Calculated properties

Within transition-state theory on r2SCAN+rVV10, the reaction MoCl5 → MoCl4* + Cl* at a full inhibitor layer of (dimethylamino)trimethylsilane (bound by SiMe3(NMe2) → SiC3H9* + C2H6N*; 1.1 per nm²) on Ru(0001) with O adatoms occupying 25% of the hcp hollow sites in a (2×2) array (supercell area 1.76 nm², p_gas = 10 Pa) (remark: not checked against measurements; the inhibitors move aside, over an unknown barrier; with estimated vibrations) is found to have an Arrhenius activation energy at 400 °C, relative to the adsorbed state of 0.45 eV, a log10 of the attempt frequency for reaction from the adsorbed state in s⁻¹ at 400 °C of 13.2, a log10 of the surface reaction rate constant relative to the adsorbed state, k in s⁻¹, T = 400 °C of 9.8, a log10(k_−1/s⁻¹) for the reverse step at 400 °C of 5.7 and a log10(r_fwd / s⁻¹) per site at 400 °C, reverse reaction neglected of 4.1.
Within r2SCAN+rVV10, the reaction SiH3(NiPr2) → SiH2(NiPr2)* + H* (SiH3(NiPr2) = (diisopropylamino)silane) at a full inhibitor layer of aniline (bound by aniline → C6H6N* + ½ H2; 2.7 per nm²), less one molecule per cell, on W(110) (clean surface) (simulation cell cross-section 1.48 nm²) (remark: not checked against measurements) is found to have a ΔETS (vs. separated reactants) of -3.69 eV, an activation energy from the adsorbed state of 0.17 eV and a ΔE_rxn (separated reactants → adsorbed products) of -3.81 eV.
Within r2SCAN+rVV10, the reaction Si2Cl6 → Si(SiCl3)Cl2* + Cl* at a full inhibitor layer of aniline (bound by aniline → C6H6N* + ½ H2; 4.5 per nm²) on clean TiN(100) (simulation cell cross-section 1.78 nm²) (remark: not checked against measurements) is found to have a ΔE_rxn (separated reactants → adsorbed products) of 0.92 eV.
Mo(CO)6 adsorbed on a full inhibitor layer of (dimethylamino)dimethyl(octyl)silane (bound by SiMe2(nOct)(NMe2) + H* → SiC10H23* + C2H7N; 2.8 per nm²) on a-SiO₂ with a surface OH coverage of 4.1 per nm² (simulation cell cross-section 1.45 nm²) was studied in rev-vdW-DF2//r2SCAN+rVV10 (remark: not checked against measurements; one patch of a glass that a learned potential made; the slab has a lower form), where its energy of molecular adsorption, with negative values meaning bound equals -0.66 eV.
The reaction Hf(NMe2)4 → Hf(NMe2)3* + NMe2* (Hf(NMe2)4 = tetrakis(dimethylamido)hafnium) at a full inhibitor layer of aniline (bound by aniline → C6H6N* + H*; 1.7 per nm²), less one molecule per cell, on adsorbate-free amorphous HfO₂ (supercell area 1.19 nm², p_gas = 10 Pa) was studied in transition-state theory on rev-vdW-DF2//r2SCAN+rVV10 (remark: not checked against measurements; from a constrained structure, not a true saddle; one patch of a glass that a learned potential made; the constraint may raise the top; the reference layer relaxed to a lower form; with estimated vibrations), where its Arrhenius activation energy at 250 °C, relative to the adsorbed state equals 0.90 eV, its log10 of the surface reaction rate constant relative to the adsorbed state, k in s⁻¹, T = 250 °C equals 4.4 and its lg of the reactive collision probability at the surface at 250 °C equals 0.0.
HfCl4 adsorbed on a full inhibitor layer of pinacolborane (bound by HBpin + H* → BC6H12O2* + H2; 1.7 per nm²) on amorphous Si3N4 with 4.3 NH2 and 4.3 NH per nm² (1.16 nm² cell, gas at 10 Pa) was studied in transition-state theory on rev-vdW-DF2//r2SCAN+rVV10 (remark: not checked against measurements; one patch of a glass that a learned potential made; the slab has a lower form; with estimated vibrations), where its log10(θ) at adsorption-desorption equilibrium for the intact molecule, 250 °C, reactions ignored equals -1.5.
The reaction O-H* + WOCl4 → O-WOCl3* + HCl at a full inhibitor layer of aniline (bound by aniline + OH* → C6H6N* + H2O; 4.5 per nm²), less one molecule per cell, on a-Al₂O₃ with a surface OH coverage of 7.2 per nm² (simulation cell cross-section 1.11 nm²) was studied in HSE06-D3(BJ)//r2SCAN+rVV10 (remark: not checked against measurements; one patch of a glass that a learned potential made; the slab has a lower form), where its net reaction energy with reactants and products at infinite separation equals 0.88 eV.
The reaction Ru(tmm)(CO)3 → Ru(tmm)(CO)2* + CO (Ru(tmm)(CO)3 = tricarbonyl(trimethylenemethane)ruthenium) on Si(110), with one H on each top Si atom (1.25 nm² cell) was studied in r2SCAN+rVV10 (remark: not checked against measurements), where its ΔE_rxn (separated reactants → adsorbed products) equals 0.64 eV, its net reaction energy with reactants and products at infinite separation equals 0.77 eV and its by-product desorption energy equals 0.13 eV.
The reaction Hf(NMe2)4 → C8H23HfN4* + H* (by C-H scission; Hf(NMe2)4 = tetrakis(dimethylamido)hafnium) at a full inhibitor layer of 1,3-diisopropylimidazol-2-ylidene (bound by IiPr → IiPr*; 1.3 per nm²), less one molecule per cell, on Cu(111) (clean surface) (simulation cell cross-section 1.48 nm²) was studied in r2SCAN+rVV10 (remark: an unconfirmed saddle), where its dTS(C–H), reacting atoms equals 1.67 Å, its dTS(H–Cu), reacting atoms equals 1.79 Å and its dTS(C–Cu), reacting atoms equals 2.86 Å.
Within transition-state theory on rev-vdW-DF2//r2SCAN+rVV10, MoF6 adsorbed on Co(0001), with a full layer of H in fcc hollows (0.84 nm² cell) (remark: not checked against measurements; another reaction may be faster; crowded by its periodic images; the adsorbed molecule is an ion) is found to have a molecular desorption activation energy from the local Arrhenius slope at 250 °C of 0.39 eV, a lg(k_des/s⁻¹), molecular desorption, T = 150 °C of 9.6, a lg(k_des/s⁻¹), molecular desorption, T = 250 °C of 10.5, a lg(k_des/s⁻¹), molecular desorption, T = 350 °C of 11.1 and a lg(k_des/s⁻¹), molecular desorption, T = 450 °C of 11.5.
Within transition-state theory on optB88-vdW//r2SCAN+rVV10, HfCl4 adsorbed on a full inhibitor layer of trimethoxy(propyl)silane (bound by Si(nPr)(OMe)3 + H* → SiC5H13O2* + CH4O; 2.0 per nm²) on a-TiO₂ with a surface OH coverage of 4.1 per nm² (supercell area 1.46 nm², p_gas = 10 Pa) (remark: not checked against measurements; it binds more strongly between the inhibitors; one patch of a glass that a learned potential made; with estimated vibrations) is found to have a log10(θ) at adsorption-desorption equilibrium for the intact molecule, 250 °C, reactions ignored of -0.2.
Within optB88-vdW//r2SCAN+rVV10, the reaction Ru(EtCp)2 → C14H17Ru* + H* (by C-H scission; Ru(EtCp)2 = bis(ethylcyclopentadienyl)ruthenium) on clean NiAl(110) (simulation cell cross-section 0.92 nm²) (remark: not checked against measurements) is found to have a ΔE_rxn (separated reactants → adsorbed products) of -0.41 eV.
Within rev-vdW-DF2//r2SCAN+rVV10, the reaction [C4H9S]* + MoO2Cl2 → Cl* + [C4H9S]MoO2Cl* at a full inhibitor layer of butanethiol (bound by BuSH + OH* → C4H9S* + H2O; 3.0 per nm²) on hydroxylated m-ZrO₂(-111) with 4.5 bridging OH/nm² (simulation cell cross-section 1.33 nm²) (remark: not checked against measurements; in the adsorbed product the ligand only bridges to the surface) is found to have a ΔE_rxn (separated reactants → adsorbed products) of -2.00 eV.
The reaction O-H* + Ru(chd)(CO)3 → O-Ru(CO)3(chd·H)* (Ru(chd)(CO)3 = tricarbonyl(1,3-cyclohexadiene)ruthenium) on OH-terminated a-WO₃ (4.1 OH/nm²) as a model for tungsten native oxide (supercell area 1.46 nm², p_gas = 10 Pa) was studied in transition-state theory on optB88-vdW//r2SCAN+rVV10 (remark: r2SCAN+rVV10 missed its lab check on sticking probabilities; a higher saddle may lie on the way; one patch of a glass that a learned potential made; the product can fall back, so it assumes a further step that takes 1 s), where its log10 of the net rate per site in s⁻¹ at 150 °C, ignoring competing reactions equals -4.6, its log10 of the net rate per site in s⁻¹ at 250 °C, ignoring competing reactions equals -6.6, its log10 of the net rate per site in s⁻¹ at 350 °C, ignoring competing reactions equals -7.9 and its log10 of the net rate per site in s⁻¹ at 450 °C, ignoring competing reactions equals -8.9.